Computed values

formula; space group; system; theory; remark; result
interstitial chlorine in amorphous indium gallium zinc oxide (In:Ga:Zn = 1:4:1); -; charge -1, as a chloride ion, with Cl bonded to Ga at 2.32 Å, In at 2.61 Å; r2SCAN; a learned potential made the glass; "highest harmonic vibrational frequency of the defect atoms (host fixed) 273 1/cm; net Bader charge of that chlorine atom -0.66 e"
amorphous SiO2 of ordinary density, built by bond switching; -; reaction Si-O + H2O → Si-OH + H-O of one molecule with one Si-O bond, lowest found in a search over such bonds; r2SCAN+rVV10; "this method missed its lab check on reaction energies; the glass is a bond-switching model"; E(product) − E(empty glass) − E(free molecule) -0.96 eV
O-site F dopant in amorphous InGaZnO (In/Ga/Zn = 3/2/1); -; at an O site originally bonded to Ga at 1.86 Å, Ga at 1.95 Å, In at 2.15 Å, Fermi level at the conduction band minimum, against ½F2 and ½O2; HISS; "a learned potential made the glass; not checked against measurements; one site in one model; includes a lasting rearrangement of the glass"; defect formation energy, q = +1 -0.95 eV
non-crystalline InGaZnO4 formed by cooling at 270 kelvin per picosecond; -; "Zn atom (bonded to 3 O; to 4 O without the defect; 2.39 Å from the defect) at an O vacancy holding one H (charge +1; as H on metal; the missing O was bonded to 1 In, 1 Ga and 2 Zn; nearest metals Ga at 1.9 Å, Zn at 2.4 Å, Zn at 2.5 Å, In at 2.8 Å and Ga at 3.3 Å)"; LAK on r2SCAN geometries; "such values missed their lab check; a learned potential made the glass"; electric quadrupole interaction constant C_Q(⁶⁷Zn) 48.6 MHz
intermediate of the gas-phase reaction HN(CH3)2 + Si(OH)(OSiH3)3 → H2O + Si(OSiH3)3(N(CH3)2); -; "singlet, whose only reacting bonds are the old H-N and the new Si-N; second reactant: a molecular model of a lone silanol; surface modeled: silica"; r2SCAN-D4//ωB97X-D3(BJ); not checked against measurements; H − H(separated reactants) at 298 K 79.4 kJ/mol
H2_i molecule in a-In-Ga-Zn-O at an In:Ga:Zn atomic ratio of 3:1:1; -; mean over sites beside voids; DD-PBE0; "a learned potential made the glass; not checked against measurements"; "lowest one-step dissociation barrier of H2 to M–H and O–H (charge 0) 0.57 eV; barrier height of the easiest single hop of H2 to a new site, charge state 0 1.07 eV"
Ti(NH2)F(a) → Ti(NH2)(a) + F(a) on TiN(100)-N/Ti; -; -; rev-vdW-DF2; this method puts whole depositions too far uphill; ΔrE for separately adsorbed species 1.61 eV
Pd3Be; Cmcm; r2SCAN structure, axes a < c < b; r2SCAN + SOC; -; ballistic conductance per unit area across the (111) plane 0.685 ×10¹⁵ S/m²